Calculated properties

[AM05] MgLaSn6 in P4/mmm, neutral Mg antisite on the La site (MgLa), supercell of 32 atoms: density of states within about 0.4 eV of the Fermi level = 0.478 states/eV per atom
[r2SCAN] Nb2MoRu in P4/mmm, neutral Ru vacancy, 32-atom cell: density of states within about 0.4 eV of the Fermi level = 0.500 states/eV per atom
[PBEsol] Ca4Pd2CuAgP4 in Imm2: density of states within about 0.4 eV of the Fermi level = 0.284 states/eV per atom, energy of mixing from Ca2PdCuP2 and Ca2PdAgP2 in the P-6m2 structure = -5.334 meV/atom
[r2SCAN+SOC] ScInTe2 in R3m, neutral H interstitial, 28-atom cell: density of states within about 0.4 eV of the Fermi level = 0.114 states/eV per atom
[PBEsol] La2RhNiB2N2 in P-4m2, neutral missing N atom (VN), supercell of 32 atoms: density of states within about 0.4 eV of the Fermi level = 0.337 states/eV per atom
[HSE06] Co2PtTe4 in Fd-3m, neutral missing Pt atom (VPt), supercell of 28 atoms: density of states within about 0.4 eV of the Fermi level = 0.309 states/eV per atom
[HSE06+D3(BJ)] Ti2Pt2S3Se5 in Pm, Cl on the S site (ClS) (site 3 of 3), dopant: Cl, 8.33%: density of states within about 0.4 eV of the Fermi level = 0.278 states/eV per atom
[r2SCAN+SOC] Pd2CuSn in P4/mmm: density of states within about 0.4 eV of the Fermi level = 0.457 states/eV per atom
[r2SCAN+SOC] WPt in Amm2: density of states within about 0.4 eV of the Fermi level = 0.553 states/eV per atom
[OFR2] Hf3Si2 in P4/mbm, Rh substituting for Si, 1 in 12: density of states within about 0.4 eV of the Fermi level = 0.701 states/eV per atom
[PBEsol] ZrNbSb in Pnma: density of states within about 0.4 eV of the Fermi level = 0.495 states/eV per atom
[mTASK] PtAu2 in I4/mmm, Ni on the Pt site (NiPt), substituted fraction x = 1/9: density of states within about 0.4 eV of the Fermi level = 0.487 states/eV per atom
[N12] SrIr2GaSn in Cmme: density of states within about 0.4 eV of the Fermi level = 0.444 states/eV per atom
[optB88-vdW] TaNb2WS8 in P-6m2, neutral Ta vacancy, 48-atom cell: density of states within about 0.4 eV of the Fermi level = 0.515 states/eV per atom
[r2SCAN] α-molybdenum diboride, Br on the B site (BrB), substituted fraction x = 1/16: density of states within about 0.4 eV of the Fermi level = 0.388 states/eV per atom
[PBEsol] Ge3C2 in Imm2: density of states within about 0.4 eV of the Fermi level = 0.092 states/eV per atom
[LDA (VWN)] W2Cr2CN3 in P-6m2, Mo on the W site (MoW), dopant: Mo, 25%: density of states within about 0.4 eV of the Fermi level = 0.572 states/eV per atom
[r2SCAN] nickel diselenide in I41/amd: density of states within about 0.4 eV of the Fermi level = 0.430 states/eV per atom
[r2SCAN+SOC] LaAu2Zn2 in I4/mmm, neutral missing Au atom (VAu), supercell of 25 atoms: density of states within about 0.4 eV of the Fermi level = 0.539 states/eV per atom
[r2SCAN] MgTiPdIn in P4mm: density of states within about 0.4 eV of the Fermi level = 0.735 states/eV per atom
[HSE06] Y2MnPt3Si4 in P-4m2, Ni on the Mn site (NiMn), substituted fraction x = 1/4: density of states within about 0.4 eV of the Fermi level = 0.309 states/eV per atom, spin polarisation near the Fermi level = -0.74 %, net spin moment of the cell = 12.3 μB, largest spin moment on one atom = 4.040 μB
[vdW-DF3-opt2] 6R-tantalum(IV) selenide in R3m, Ba on the Ta site (BaTa) (site 2 of 2), substituted fraction x = 1/8: density of states within about 0.4 eV of the Fermi level = 0.516 states/eV per atom
[r2SCAN] CdLaPd2 in R-3m: density of states within about 0.4 eV of the Fermi level = 0.444 states/eV per atom
[SCAN] Nb2Mo2O9N in Imma, dopants far apart: density of states within about 0.4 eV of the Fermi level = 0.171 states/eV per atom
[r2SCAN] TaV3Cu2 in Amm2: density of states within about 0.4 eV of the Fermi level = 0.847 states/eV per atom, energy of mixing from V2Cu and Ta2Cu in the Fmmm structure = 28.92 meV/atom
[LDA] CrSn4Se8 in R-3m (remark: doubtful: the run may have ended in a false, metastable or unconverged electronic or spin state): density of states within about 0.4 eV of the Fermi level = 0.555 states/eV per atom, largest spin moment on one atom = 0.000 μB
[HSE12s] Sr2Au6Ge3 in P31m: density of states within about 0.4 eV of the Fermi level = 0.350 states/eV per atom
[rev-vdW-DF2] ordered Ba0.5Ca0.5O10 in I4/mmm: density of states within about 0.4 eV of the Fermi level = 0.871 states/eV per atom
[PBEsol] IrAg2Zn8 in Immm, Pt on the Ag site (PtAg), substituted fraction x = 1/8: density of states within about 0.4 eV of the Fermi level = 0.266 states/eV per atom
[LDA] Ni6In2C in P4/mmm, neutral missing Ni atom (VNi) (13-fold site), supercell of 36 atoms: density of states within about 0.4 eV of the Fermi level = 0.659 states/eV per atom
[PBEsol] Cr4SnSe8 in F-43m, neutral missing Cr atom (VCr), supercell of 26 atoms: density of states within about 0.4 eV of the Fermi level = 0.317 states/eV per atom, spin polarisation near the Fermi level = 70.81 %, net spin moment of the cell = 17.32 μB, largest spin moment on one atom = 2.791 μB
[rVV10] Nb2W2S7Te in P3m1, Sc substituting for W (site 2 of 2), 1 in 6: density of states within about 0.4 eV of the Fermi level = 0.556 states/eV per atom